DFT (PBEsol) predicts that HfZrTiSiO8 [P2, #3] (+2% biaxial strain in the (100) plane, other dimensions held) (remark: doubtful) has an electron effective mass m* of 1.12 mₑ.
r2SCAN meta-GGA gives HfZrGe2O8 [C222, #21] an electron effective mass m* of 0.55 mₑ.
DFT (PBE) predicts that GeZr2O6 [C222, #21] (on the lattice of GeTi2O6) has an electron effective mass m* of 0.64 mₑ.
DFT (PBEsol) gives Ba3Zr2O7 [I4/mmm, #139] (+1.5% shear strain between [110] and [001]) an electron effective mass m* of 0.51 mₑ.
PW91 predicts that zinc blende SiC (+3% uniaxial strain along [110], other dimensions held) has an electron effective mass m* of 0.31 mₑ. As measured, unstrained SiC (zincblende, F-43m) has an electron mass of 0.31 m_e.
SCAN predicts that GaAsP2Te6 [P21, #4] (remark: doubtful: the gap is so narrow that the bands may be inverted) has an electron effective mass m* of 0.59 mₑ.
DFT (PBEsol) predicts that Cd2HfO4 [Pbam] has an electron effective mass m* of 0.22 mₑ.
DFT (PBEsol) predicts that GaAlN2 [Pmn21] has an electron effective mass m* of 0.25 mₑ.
DFT (PBEsol) gives BaCaHfZrO6 [F-43m, #216] an electron effective mass m* of 0.49 mₑ.
DFT (PBE) predicts that Mg3Al2S6 [R3, #146] has an electron effective mass m* of 0.30 mₑ.
r2SCAN meta-GGA gives InScAl2N4 [P3m1] an electron effective mass m* of 0.30 mₑ.
DFT-LDA gives SnSi5C6 [P3m1, #156] (-1.5% uniaxial strain along [11-20]) an electron effective mass m* of 0.45 mₑ.
DFT (PBEsol) predicts that MoSeTe [R3m] has an electron effective mass m* of 0.48 mₑ.
PBE+U gives SrSnTi2O6 [P4mm, #99] (remark: doubtful) an electron effective mass m* of 0.75 mₑ.
RPBE gives YAlN2 [P-6m2, #187] (remark: doubtful: the gap is so narrow that the bands may be inverted) an electron effective mass m* of 0.11 mₑ.
r2SCAN+rVV10 gives YCuF2Cl2 [P4mm, #99] an electron effective mass m* of 0.45 mₑ.
DFT (PBE) gives Mg4SnGeSi2N8 [P1] an electron effective mass m* of 0.30 mₑ.
DFT (PBEsol) predicts that Li2TaNbO6 [P4/m] has an electron effective mass m* of 0.44 mₑ.
DFT (PBEsol) predicts that SnSiO4 [C2, #5] has an electron effective mass m* of 0.63 mₑ.
DFT (PBE) predicts that B3NP2 [P3m1] (-0.75% uniaxial strain along [11-20]) has an electron effective mass m* of 0.42 mₑ.
DFT (PBE) gives Pb2HfTiO6 [P4mm, #99] (+1.5% biaxial strain in the (100) plane) (remark: doubtful) an electron effective mass m* of 0.54 mₑ.
SCAN predicts that Sc2GaAlO6 [R3] (at 10 GPa) (remark: doubtful) has an electron effective mass m* of 3.06 mₑ.
GLLB-SC predicts that CsRbSnBr2Cl4 [I-4m2, #119] (+4.5% shear strain between [100] and [001]) has an electron effective mass m* of 0.67 mₑ.
DFT-LDA gives h-BN an electron effective mass m* of 0.51 mₑ.